At the non-spin-polarized r²SCAN+rVV10//rev-vdW-DF2 level, the reaction H2O2* → 2 OH* on Cu(111) (remark: the same calculation in rev-vdW-DF2 missed its lab check; these minima needn't be the lowest) shows a forward energy barrier measured from the nearest reactant-side minimum along the reaction path of 0.011 eV and a reverse activation energy relative to the adjacent product-side local minimum of 3.773 eV.

According to non-spin-polarized r²SCAN+rVV10//rev-vdW-DF2 in VASP, the surface reaction NHNH_ads → NHN_ads + H_ads on single-crystal Mo(321) (remark: the same calculation in rev-vdW-DF2 missed its lab check; these minima needn't be the lowest) has a forward energy barrier measured from the nearest reactant-side minimum along the reaction path of 0.385 eV and a reverse activation energy relative to the adjacent product-side local minimum of 1.481 eV.

At the non-spin-polarized r²SCAN+rVV10//rev-vdW-DF2 in VASP level, the reaction NH2* + O* → NH* + OH* on CoSi2(110) (remark: the same calculation in rev-vdW-DF2 missed its lab check; these minima needn't be the lowest) shows a forward energy barrier measured from the nearest reactant-side minimum along the reaction path of 0.793 eV and a reverse activation energy relative to the adjacent product-side local minimum of 0.092 eV.

At the non-spin-polarized r²SCAN+rVV10//rev-vdW-DF2 level, the elementary step AlHCl2* → AlHCl* + Cl* on the Al3Ta(110) surface (remark: the same calculation in rev-vdW-DF2 missed its lab check; these minima needn't be the lowest) shows a forward energy barrier measured from the nearest reactant-side minimum along the reaction path of 0.605 eV and a reverse activation energy relative to the adjacent product-side local minimum of 0.011 eV.

According to non-spin-polarized r²SCAN+rVV10//rev-vdW-DF2, the reaction CH3CH2CH2C* → CH3CH2CHC* + H* on θ-CuAl2(001) (remark: the same calculation in rev-vdW-DF2 missed its lab check; these minima needn't be the lowest) has a forward energy barrier measured from the nearest reactant-side minimum along the reaction path of 1.245 eV and a reverse activation energy relative to the adjacent product-side local minimum of 0.574 eV.

According to non-spin-polarized r²SCAN+rVV10//rev-vdW-DF2, the reaction CCCC* → CCC* + C* on PtSi(011) (remark: the same calculation in rev-vdW-DF2 missed its lab check; these minima needn't be the lowest) has a forward energy barrier measured from the nearest reactant-side minimum along the reaction path of 3.149 eV and a reverse activation energy relative to the adjacent product-side local minimum of 0.691 eV.

At the non-spin-polarized r²SCAN+rVV10//rev-vdW-DF2 in VASP level, the reaction Ti(N(CH3)2)2(NH2)* → Ti(N(CH3)2)(NH2)* + N(CH3)2* on TiN(100) (remark: the same calculation in rev-vdW-DF2 missed its lab check; these minima needn't be the lowest) shows a forward energy barrier measured from the nearest reactant-side minimum along the reaction path of 1.425 eV and a reverse activation energy relative to the adjacent product-side local minimum of 0.732 eV.

According to non-spin-polarized r²SCAN+rVV10//rev-vdW-DF2 in VASP, the elementary step CCCC* → 2C2* on the Rh(111) surface (remark: the same calculation in rev-vdW-DF2 missed its lab check; these minima needn't be the lowest) has a forward energy barrier measured from the nearest reactant-side minimum along the reaction path of 1.584 eV and a reverse activation energy relative to the adjacent product-side local minimum of 1.482 eV.

At the non-spin-polarized r²SCAN+rVV10//rev-vdW-DF2 in VASP level, the elementary step CNH* → CN* + H* on the ScSi(010) surface (remark: the same calculation in rev-vdW-DF2 missed its lab check; these minima needn't be the lowest) shows a forward energy barrier measured from the nearest reactant-side minimum along the reaction path of 0.139 eV and a reverse activation energy relative to the adjacent product-side local minimum of 1.603 eV.

At the non-spin-polarized r²SCAN+rVV10//rev-vdW-DF2 level, the reaction CCHCHCCHO* → CCHCHC* + HCO* on Ir(111) (remark: the same calculation in rev-vdW-DF2 missed its lab check; these minima needn't be the lowest) shows a forward energy barrier measured from the nearest reactant-side minimum along the reaction path of 0.592 eV and a reverse activation energy relative to the adjacent product-side local minimum of 0.852 eV.

According to non-spin-polarized r²SCAN+rVV10//rev-vdW-DF2, the reaction cyclo[CH2CH2CH2CH2CHCH]* → cyclo[CH2CH2CH2CHCHCH]* + H* on Ru(10-11) (remark: the same calculation in rev-vdW-DF2 missed its lab check; these minima needn't be the lowest) has a forward energy barrier measured from the nearest reactant-side minimum along the reaction path of 0.042 eV and a reverse activation energy relative to the adjacent product-side local minimum of 0.526 eV.

At the non-spin-polarized r²SCAN+rVV10//rev-vdW-DF2 in VASP level, the elementary step AlH2* → AlH* + H* on the RuAl(100) surface (remark: the same calculation in rev-vdW-DF2 missed its lab check; these minima needn't be the lowest) shows a forward energy barrier measured from the nearest reactant-side minimum along the reaction path of 1.076 eV and a reverse activation energy relative to the adjacent product-side local minimum of 0.261 eV.

At the non-spin-polarized r²SCAN+rVV10//rev-vdW-DF2 in VASP level, the reaction Al(CH3CH(CH3)O)(CH3)2* → Al(CH3)2* + CH3CH(CH3)O* on γ-TiAl(110) (remark: the same calculation in rev-vdW-DF2 missed its lab check; these minima needn't be the lowest) shows a forward energy barrier measured from the nearest reactant-side minimum along the reaction path of 0.850 eV and a reverse activation energy relative to the adjacent product-side local minimum of 0.544 eV.

According to non-spin-polarized r²SCAN+rVV10//rev-vdW-DF2, the reaction cyclo[CH(SiCl2)CHCHCHCH]* → cyclo[CH(SiCl)CHCHCHCH]* + Cl* on CsCl-type RuSi(110) (remark: the same calculation in rev-vdW-DF2 missed its lab check; these minima needn't be the lowest) has a forward energy barrier measured from the nearest reactant-side minimum along the reaction path of 0.714 eV and a reverse activation energy relative to the adjacent product-side local minimum of 0.144 eV.

At the non-spin-polarized r²SCAN+rVV10//rev-vdW-DF2 in VASP level, the elementary step AlHI* → AlI* + H* on the NiAl(110) surface (remark: the same calculation in rev-vdW-DF2 missed its lab check; these minima needn't be the lowest) shows a forward energy barrier measured from the nearest reactant-side minimum along the reaction path of 0.060 eV and a reverse activation energy relative to the adjacent product-side local minimum of 0.183 eV.

At the non-spin-polarized r²SCAN+rVV10//rev-vdW-DF2 in VASP level, the elementary step AlH2I* → AlH2* + I* on the RhAl(110) surface (remark: the same calculation in rev-vdW-DF2 missed its lab check; these minima needn't be the lowest) shows a forward energy barrier measured from the nearest reactant-side minimum along the reaction path of 0.174 eV and a reverse activation energy relative to the adjacent product-side local minimum of 0.965 eV.